Simulation summary

When MnCu6Ga (space group Amm2) is calculated with r²SCAN, the D(E) averaged from about 0.4 eV below to about 0.4 eV above E_F is 0.333 states/eV per atom and the maximum site-projected spin moment is 4.049 μ_B.
When NbW6Mo (space group P4/mmm) is calculated with HISS, the D(E) averaged from about 0.4 eV below to about 0.4 eV above E_F is 0.271 states/eV per atom.
When Au_Ti in NiAs-type titanium monosulfide (on 1 of 18 sublattice sites) is calculated with r²SCAN, the D(E) averaged from about 0.4 eV below to about 0.4 eV above E_F is 0.657 states/eV per atom.
When Hf2TiPt9 (space group P4/mmm) is calculated with r²SCAN+rVV10, the D(E) averaged from about 0.4 eV below to about 0.4 eV above E_F is 0.359 states/eV per atom.